Calculated properties

| compound | symmetry | system | measured | functional | remark | result |
|---|---|---|---|---|---|---|
| MgCu$_{2}$Zn$_{10}$ | P-1 | neutral zinc vacancy (V$_\text{Zn}$) (14-fold site), 26-atom simulation cell, with respect to the elemental phases | - | SevenNet-l3i5 (machine-learned potential) | - | formation enthalpy 0.56 eV |
| YB | R-3m | neutral yttrium interstitial (Y$_\text{i}$), B-rich limit, 28-atom supercell | - | r2SCAN | - | formation enthalpy 5.33 eV |
| Zr5Ti2N7 | R-3m | - | - | r2SCAN | - | ΔE$_{f}$ -1.91 eV/atom |
| Y6AlSb2 | P-62m | neutral C interstitial, 27-atom cell, from the pure elements | - | r²SCAN+SOC | doubtful: it includes the strain energy of another functional's geometry | formation enthalpy -0.88 eV |
| Mg$_{2}$Y$_{3}$Sc | P4/mmm | neutral scandium-on-magnesium antisite (Sc$_\text{Mg}$), 54-atom simulation cell | - | HSE06 | - | density of electronic states g(E) within roughly 0.4 eV on either side of the Fermi level 0.964 states/eV per atom |
| (101)-oriented Ti$_{2}$MoGa$_{2}$ surface | P4/mbm | slab thickness = 12.1 Å | - | r2SCAN | - | electron work function 3.98 eV |
| TiAl3-type Pd$_{3}$In | I4/mmm | substitutional silver on the palladium site (Ag$_\text{Pd}$) (site 1 of 2), 1-in-24 replacement | - | optB86b-vdW | - | density of electronic states g(E) within roughly 0.4 eV on either side of the Fermi level 0.494 states/eV per atom |
| Zr$_{3}$C$_{2}$O | C2/m | - | - | LDA | - | density of electronic states g(E) within roughly 0.4 eV on either side of the Fermi level 0.270 states/eV per atom |
| Zr8C3N5 | Cm | - | - | BEEF-vdW | - | density of electronic states g(E) within roughly 0.4 eV on either side of the Fermi level 0.267 states/eV per atom |
| (100)-oriented HfPt$_{7}$ surface | I4/mmm | slab thickness = 7.9 Å | - | HSE06 | - | electron work function 5.05 eV |
| (100)-oriented Ba$_{2}$InO$_{3}$Cl surface | P4/nmm | slab thickness = 10.5 Å | - | vdW-DF | - | ionization potential (IP) 4.29 eV |
| TiVO4 | Imm2 | (010) surface, 3.8 Å film | - | r2SCAN | doubtful | surface energy 0.60 J m-2 |
| BaSiF6 | Fm-3m | (110) surface, 15.1 Å film | - | r²SCAN-L | doubtful: it includes the strain energy of another functional's geometry | surface energy 0.52 J m-2 |
| (110)-oriented HfAuCuIn surface | F-43m | slab thickness = 4.6 Å | - | PBEsol | - | density of electronic states g(E) within roughly 0.2 eV on either side of the Fermi level 0.686 states/eV per atom |
| GaGeSe | C2/m | - | - | r²SCAN+D3(BJ) | - | Hill-averaged shear modulus G$_{H}$ 23.58 GPa; Young's modulus (Voigt–Reuss–Hill average) 58.41 GPa; Hill-averaged Poisson ratio 0.238 |
| (001)-oriented AuSn surface | Pnma | slab thickness = 8.3 Å | bulk AuSn (B8_1, P63/mmc): band gap 0 eV (a metal, no gap) | HSEsol | - | calculated VBM–CBM gap 0.00 eV |